[Ru(C₂H₆O₇P₂)(H₂O)₄]⁺/⁰ couple in water, ligand, in any protonation state: 1-hydroxyethane-1,1-diphosphonate by ωB97M-V/C-PCM//B3LYP-D4 with no outer waters and a literature proton hydration energy (remark: the same calculation in ωB97M-V/SMD missed its lab check) -> standard potential E° vs. SHE 0.68 V
sapphire (Al₂O₃), (Ca_Al–F_O) defect complex, charge -1, spin 1/2, about C1 symmetry, nucleus: Ca with 5 O at 2.08 to 2.36 Å and 1 F at 2.09 Å, part of the defect, 3.23 Å from the atom with the most spin by r²SCAN on HSE06 geometries (remark: this charge is never the stable one) -> CQ(⁴³Ca) -5.62 MHz, net spin within the atom's Voronoi cell 0.119 electrons
a Si dangling bond (backed by three Si) with added H near the interface of HfO2/SiO2 on Si(001), 0.7 Å into the Si from interface 4, the lower (001) face of Si against SiO2 by HSE06 (remark: one site in one model; a lower structure may be missing; this method missed its lab check) -> Eb(H) at constant q = 0 (vs. free H atom, Eb > 0 means bound) 3.30 eV, energy gained on binding a free hydrogen atom when the Fermi level lies at the valence band maximum of silicon 3.30 eV, BE relative to gas-phase atomic H (EF = (EC + EV)/2 of Si, positive = favorable binding) 3.30 eV, BE relative to gas-phase atomic H (EC − EF = 0 in Si, positive = favorable binding) 2.95 eV
antipolar orthorhombic (Pbca) Hf₀.₅Zr₀.₅O₂ doped with 6.25 cat.% Mg, charge-compensated by oxygen vacancies on 3.12% of the O sites, epitaxially strained to the (111) plane of the polar phase at +2% biaxial strain, in its own lowest-energy orientation, single Hf₁₅Zr₁₅Mg₂O₆₂ SQS by r²SCAN+rVV10 (remark: not checked against measurements) -> energy relative to the polar orthorhombic Pca2_1 film -5.9 meV per formula unit